excess sulfur atom in a-Ti42Si8N50, in one cell, at the most stable site, with nearby atoms Si 2.19, Ti 2.31, Ti 2.56 Å away, without zero-point energy; PBEsol on rescaled r2SCAN geometries (remark: not checked against measurements; a cell of the glass isn't fully settled; a most stable site has a host atom moved to another place, and a lower one may have been missed; a learned potential made the glass); absorption energy per atom at the most stable site relative to triplet-state S2 gas -3.08 eV
an extra F atom in amorphous Cu50Ta50, in one cell, at the most stable site, with nearby atoms Ta 2.14, Ta 2.17, Ta 2.24, Ta 2.53 Å away, without zero-point energy; RPBE on rescaled r2SCAN geometries (remark: not checked against measurements; a learned potential made the glass); solution energy per atom at the energetically most favourable site, relative to F2(g) -1.70 eV